DFT results

An O atom (bonded to 3 Ga and 1 Zn; 3.90 Å from the defect) at interstitial H (charge +1; as a hydroxyl; nearest metals Zn at 2.3 Å, Zn at 2.4 Å, In at 2.5 Å, Ga at 2.7 Å and Ga at 3.4 Å) in low-density a-InGaZnO4 (ρ = 5.53 g/cm³) was studied in HSE06 on r2SCAN geometries (remark: such values missed their lab check; a learned potential made the glass), where its quadrupole coupling C_Q of ¹⁷O equals 2.89 MHz.